HSE06 on r2SCAN geometries run on InGaZnO4 (amorphous, low density, 4.75 g/cm³), O atom (bonded to 3 In and 1 Ga; 2.61 Å from the defect) at interstitial H (charge -1; as H on metal; nearest metals Ga at 1.7 Å, In at 2.0 Å, In at 2.4 Å, In at 3.2 Å and Ga at 3.4 Å) (remark: such values missed their lab check; a learned potential made the glass; usually not the lowest form at this charge) finished: quadrupole coupling C_Q of ¹⁷O = 1.93 MHz
ωB97M-V//r2SCAN+rVV10 with a CCSD(T) cluster correction run on alpha-cristobalite SiO2 (101) surface bearing 4.9 F per square nanometre, ligand transfer F* + SiCl4 → Cl* + SiFCl3, which hands Cl to a top Si atom (originally bonded to 3 O and 1 F), 1.63 nm² supercell (remark: r2SCAN+rVV10 missed its lab check on barriers) finished: activation barrier (from the adsorbed state) = 2.33 eV, transition-state energy (relative to the separated reactants) = 1.96 eV, reverse barrier (from the adsorbed products) = 2.35 eV, overall barrier (largest rise from any state to a later one, desorption included) = 2.33 eV
r2SCAN run on Pbcn-phase HfO2 with Lu and Nb substituting 6.25% and 6.25% of the cations, respectively, cell and ions relaxed to zero stress, single Hf28Lu2Nb2O64 SQS cell (remark: not checked against measurements) finished: energy relative to the polar Pca21 phase = 17.8 meV per formula unit
PBEsol on rescaled r2SCAN geometries run on Mo [No. 229], freestanding 1.1 nm thick membrane with (100) surface orientation, made, 7-atomic-layer slab, ordered F adsorption on the top side at a coverage of 10.1 × 10¹⁴ atoms/cm², conduction along [011] at 300 K (remark: not checked against measurements; for the clean film: functionals differ widely on its moments) finished: ratio to the clean film's ballistic conductance (along the same crystal direction) = 0.781
harmonic transition-state theory on RPBE//rev-vdW-DF2 run on the reaction CH3CHC* → CH2CHC* + H* on Ru(0001) finished: log10 of the forward rate constant in s⁻¹ (200 °C) = 4.7, log10 of the forward rate constant in s⁻¹ (300 °C) = 6.1, log10 of the forward rate constant in s⁻¹ (400 °C) = 7.1, log10 of the backward rate constant in s⁻¹ (300 °C, per site at unit coverages) = 6.6
HSE06 run on monoclinic HfO2, native O interstitial, charge +1, spin 1/2, about C1 symmetry, nucleus: O with 3 Hf at 2.05 to 2.13 Å and 1 O at 2.30 Å, 2.3 Å from the atom with the most spin finished: isotropic ¹⁷O hyperfine coupling a = -23.0 MHz, axial ¹⁷O hyperfine coupling b (A∥ = a + 2b) = -17.0 MHz, quadrupole coupling eQVzz/h of ¹⁷O = 1.12 MHz, field-gradient asymmetry η = 0.29, net spin on the atom (in its Voronoi cell) = 0.097 electrons, net s spin on the atom (in its PAW sphere) = 0.003 electrons
r2SCAN+rVV10//rev-vdW-DF2 run on HCO adsorbed on the Ir(111) surface (remark: the same calculation in rev-vdW-DF2 missed its lab check) finished: formation energy (against CH4(g), H2O(g) and H2(g)) = 1.19 eV
r2SCAN run on diamond cubic Si [No. 227], Ga–C defect pair (Ga_Si–C_i), charge -1, Cs symmetry, local vibrational mode: the highest of 3 finished: share of the mode's kinetic energy (on the defect's C) = 0.83, share of the mode's kinetic energy (on a Si 1.78 Å from the defect's C) = 0.07, share of the mode's kinetic energy (on a Si 1.75 Å from the defect's C) = 0.07, share of the mode's kinetic energy (on a Si 1.81 Å from the defect's C) = 0.03, angle of the motion from a ⟨111⟩ direction (for the defect's C) = 7 degrees